First-principles data

MnCuN (space group P4/nmm, tetragonal), at 12 GPa | PBEsol+DMFT | largest lasting magnetic moment of any d shell in the paramagnetic regime 3.394 μB | highest instantaneous on-site magnetic moment of the d electrons 3.619 μB
Nb2Co (space group I4/mcm, tetragonal) | PBEsol+DMFT | largest lasting magnetic moment of any d shell in the paramagnetic regime 0.105 μB | highest instantaneous on-site magnetic moment of the d electrons 1.746 μB | m*/m_band 1.171
Fe3AlGe2 (space group Cmmm, orthorhombic) | PBEsol+DMFT | largest lasting magnetic moment of any d shell in the paramagnetic regime 1.219 μB | highest instantaneous on-site magnetic moment of the d electrons 2.016 μB | m*/m_band 3.075
Pt2RhAl (space group P4/mmm, tetragonal) | PBEsol+DMFT | largest lasting magnetic moment of any d shell in the paramagnetic regime 0.070 μB | highest instantaneous on-site magnetic moment of the d electrons 1.209 μB | m*/m_band 1.069
IrPd (space group P-6m2, hexagonal) | PBEsol+DMFT | largest lasting magnetic moment of any d shell in the paramagnetic regime 0.060 μB | highest instantaneous on-site magnetic moment of the d electrons 0.779 μB | m*/m_band 1.043
Zr2V2CN3 (space group Cmmm, orthorhombic) | PBEsol+DMFT | largest lasting magnetic moment of any d shell in the paramagnetic regime 0.523 μB | highest instantaneous on-site magnetic moment of the d electrons 1.840 μB | m*/m_band 1.590
TiCu2Ga (space group P4/mmm, tetragonal) | PBEsol+DMFT | largest lasting magnetic moment of any d shell in the paramagnetic regime 0.401 μB | highest instantaneous on-site magnetic moment of the d electrons 1.698 μB | m*/m_band 1.252
Heusler HfCo2Sn (space group Fm-3m) | PBEsol+DMFT | largest lasting magnetic moment of any d shell in the paramagnetic regime 0.553 μB | highest instantaneous on-site magnetic moment of the d electrons 1.444 μB | m*/m_band 2.074
WNi (space group P4/mmm) | PBEsol+DMFT | largest lasting magnetic moment of any d shell in the paramagnetic regime 0.079 μB | highest instantaneous on-site magnetic moment of the d electrons 1.048 μB | m*/m_band 1.187
perovskite Ti3AlC | PBEsol+DMFT | largest lasting magnetic moment of any d shell in the paramagnetic regime 0.107 μB | highest instantaneous on-site magnetic moment of the d electrons 1.601 μB | m*/m_band 1.180
PtTiGa (space group P63/mmc, hexagonal) | PBEsol+DMFT | largest lasting magnetic moment of any d shell in the paramagnetic regime 0.329 μB | highest instantaneous on-site magnetic moment of the d electrons 1.678 μB | m*/m_band 1.239
MgV2Te4 (space group C2/m, monoclinic) | PBEsol+DMFT | largest lasting magnetic moment of any d shell in the paramagnetic regime 2.265 μB | highest instantaneous on-site magnetic moment of the d electrons 2.695 μB
BaTiO3 (space group P21/m, monoclinic) | PBEsol+DMFT | largest lasting magnetic moment of any d shell in the paramagnetic regime 0.034 μB | highest instantaneous on-site magnetic moment of the d electrons 1.208 μB
Ta3TiN2 (space group P3m1, trigonal) | PBEsol+DMFT | largest lasting magnetic moment of any d shell in the paramagnetic regime 0.043 μB | highest instantaneous on-site magnetic moment of the d electrons 1.488 μB | m*/m_band 1.040
Ni2GaAl (space group Fm-3m, cubic) | PBEsol+DMFT | largest lasting magnetic moment of any d shell in the paramagnetic regime 0.051 μB | highest instantaneous on-site magnetic moment of the d electrons 0.942 μB | m*/m_band 1.177
Ba3Cu2O5 (space group Immm, orthorhombic) | PBEsol+DMFT | largest lasting magnetic moment of any d shell in the paramagnetic regime 0.154 μB | highest instantaneous on-site magnetic moment of the d electrons 0.702 μB | m*/m_band 1.407
TiFe5 (space group Cmmm, orthorhombic) | PBEsol+DMFT | largest lasting magnetic moment of any d shell in the paramagnetic regime 1.938 μB | highest instantaneous on-site magnetic moment of the d electrons 2.418 μB
Sr2Li2CoO2S2 (space group I4/mmm, tetragonal), +0.75% uniaxial strain along [001] | PBEsol+DMFT | largest lasting magnetic moment of any d shell in the paramagnetic regime 2.802 μB | highest instantaneous on-site magnetic moment of the d electrons 2.848 μB
TaWMo2N4 (space group Amm2, orthorhombic) | PBEsol+DMFT | largest lasting magnetic moment of any d shell in the paramagnetic regime 0.092 μB | highest instantaneous on-site magnetic moment of the d electrons 1.691 μB | m*/m_band 1.073
NiZrF6 (space group R-3) | PBEsol+DMFT | largest lasting magnetic moment of any d shell in the paramagnetic regime 1.927 μB | highest instantaneous on-site magnetic moment of the d electrons 1.946 μB
LaScNi2Sn2 (space group P-3m1, trigonal) | PBEsol+DMFT | largest lasting magnetic moment of any d shell in the paramagnetic regime 0.056 μB | highest instantaneous on-site magnetic moment of the d electrons 0.988 μB | m*/m_band 1.192
PtCo2Pd (space group P4mm, tetragonal), on the lattice of FeCo2Pd | PBEsol+DMFT | largest lasting magnetic moment of any d shell in the paramagnetic regime 1.094 μB | highest instantaneous on-site magnetic moment of the d electrons 1.719 μB | m*/m_band 2.346
MnSeF (space group P3m1, trigonal), +0.75% shear strain between [11-20] and [1-100] | PBEsol+DMFT | largest lasting magnetic moment of any d shell in the paramagnetic regime 4.513 μB | highest instantaneous on-site magnetic moment of the d electrons 4.577 μB
half-Heusler ZrPdSn | PBEsol+DMFT | largest lasting magnetic moment of any d shell in the paramagnetic regime 0.000 μB | highest instantaneous on-site magnetic moment of the d electrons 0.806 μB
NbSn2PtSe8 (space group P2/m, monoclinic) | PBEsol+DMFT | largest lasting magnetic moment of any d shell in the paramagnetic regime 0.415 μB | highest instantaneous on-site magnetic moment of the d electrons 1.714 μB | m*/m_band 1.226
TiTaAlC (space group P63mc, hexagonal) | PBEsol+DMFT | largest lasting magnetic moment of any d shell in the paramagnetic regime 0.091 μB | highest instantaneous on-site magnetic moment of the d electrons 1.554 μB | m*/m_band 1.063
Ni5AuSn6 (space group R-3), -0.75% biaxial strain in the (0001) plane | PBEsol+DMFT | largest lasting magnetic moment of any d shell in the paramagnetic regime 0.069 μB | highest instantaneous on-site magnetic moment of the d electrons 0.973 μB | m*/m_band 1.204
Zr2TiZn (space group P42/mmc) | PBEsol+DMFT | largest lasting magnetic moment of any d shell in the paramagnetic regime 0.320 μB | highest instantaneous on-site magnetic moment of the d electrons 1.717 μB | m*/m_band 1.146
Sc3PtNi2 (space group P4/mmm) | PBEsol+DMFT | largest lasting magnetic moment of any d shell in the paramagnetic regime 0.072 μB | highest instantaneous on-site magnetic moment of the d electrons 1.008 μB | m*/m_band 1.128
CaNbNO2 (space group P4mm, tetragonal) | PBEsol+DMFT | largest lasting magnetic moment of any d shell in the paramagnetic regime 0.030 μB | highest instantaneous on-site magnetic moment of the d electrons 1.451 μB
ZrTiN2 (space group Pmmn, orthorhombic) | PBEsol+DMFT | largest lasting magnetic moment of any d shell in the paramagnetic regime 0.097 μB | highest instantaneous on-site magnetic moment of the d electrons 1.428 μB | m*/m_band 1.139
Zr2Ti3Ir (space group R-3m, rhombohedral) | PBEsol+DMFT | largest lasting magnetic moment of any d shell in the paramagnetic regime 0.168 μB | highest instantaneous on-site magnetic moment of the d electrons 1.633 μB | m*/m_band 1.137